Computed values

monolayer of MoS2, then modified (S replaced by 2 O: 11.5 per nm²), recoil ejection of MoO4 from the surface, kick along the outward normal to the group MoO4 as a whole with ligands that it shared with its neighbours, which has 2 Mo-O and 3 O-Mo bonds to the surface and whose Mo lies 1.85 Å below the highest atom, 1.40 nm² cell at 0 K, one trajectory after a recoil of 24.06 eV, the departing fragment being the kicked atoms with any ligands that hung on them, less any that have broken away
functional: r2SCAN molecular dynamics
kinetic energy of the departing fragment along the normal (at 190.41 fs): 3.32 eV
kinetic energy of the departing fragment along the normal (at 215.84 fs): 2.68 eV

α-quartz SiO₂(0001), bare surface closed by siloxane (Si–O–Si) bridges, with HF added at 4.9 per nm², recoil ejection of SiF2 from the surface, centre-of-mass kick of 17.77 eV on SiF₂ along the outward normal, anchored by 2 Si-O bonds, Si 1.34 Å under the highest atom, 1.44 nm² cell, 0 K, one trajectory, fragment defined as the kicked atoms plus attached ligands, excluding any that came off
functional: r2SCAN molecular dynamics
remark: may be off, as the trajectory didn't conserve energy well
kinetic energy of the departing fragment along the normal (at 7.51 fs): 15.09 eV
kinetic energy of the departing fragment along the normal (at 16.42 fs): 10.15 eV
kinetic energy of the departing fragment along the normal (at 25.98 fs): 5.81 eV
kinetic energy of the departing fragment along the normal (at 42.45 fs): 1.60 eV
kinetic energy of the departing fragment along the normal (at 78.45 fs): 0.32 eV
kinetic energy of the departing fragment along the normal (at 153.45 fs): 0.16 eV

reconstructed a-Al₂O₃ surface with F, recoil ejection of AlF from the surface, outward-normal kick to the whole AlF group incl. shared ligands, 4 Al-O, 1 Al-F and 1 F-Al bonds to the surface, Al 2.99 Å below the highest atom, 1.11 nm² cell, 0 K, one trajectory, 21.05 eV recoil, departing fragment = kicked atoms plus ligands that stayed on them, minus any that broke away
functional: r2SCAN molecular dynamics
remark: a learned potential made the glass
kinetic energy of the departing fragment along the normal (at 5.82 fs): 19.22 eV
kinetic energy of the departing fragment along the normal (at 12.01 fs): 16.03 eV
kinetic energy of the departing fragment along the normal (at 17.57 fs): 13.31 eV
kinetic energy of the departing fragment along the normal (at 24.92 fs): 10.16 eV
kinetic energy of the departing fragment along the normal (at 33.44 fs): 7.18 eV
kinetic energy of the departing fragment along the normal (at 44.22 fs): 4.49 eV

monoclinic-phase HfO₂ (1̄11), bare prior to replacing O with 2 Cl (0.8 per square nanometre), recoil ejection of HfCl from the surface, outward-normal kick to the whole HfCl group incl. shared ligands, 6 Hf-O and 1 Cl-Hf bonds to the surface, Hf 2.45 Å below the highest atom, 1.31 nm² cell, 0 K, one trajectory, 19.76 eV recoil, departing fragment = kicked atoms plus ligands that stayed on them, minus any that broke away
functional: r2SCAN molecular dynamics
kinetic energy of the departing fragment along the normal (at 288.62 fs): 1.93 eV